Simulation summary

Within PBEsol, YTiTa2O8 (I-4) is found to have a maximum spin magnetic moment on a single atom of 0.864 Bohr magnetons.